First-principles data

## Ga dangling bond with two As and one O back-bond near the Al2O3/cation-terminated In0.5Ga0.5As(001) interface, 0.5 Å into the In0.5Ga0.5As from interface 1, the upper cation-terminated (001) face of In0.5Ga0.5As against Al2O3, total charge 0, reaction: Ga-H + HF → Ga-F + H2
DFT (r2SCAN) results
remark: one path at one site in one model; not checked against measurements
initial-state energy E_IS referenced to the isolated neutral passivated dangling bond and HF(g): -0.38 eV
TS energy vs. isolated neutral passivated site + HF(g): -0.02 eV
ΔE of the final state (reference: passivated site alone at q = 0 and free HF): -0.97 eV
reaction energy for infinitely separated reactants and products: -0.97 eV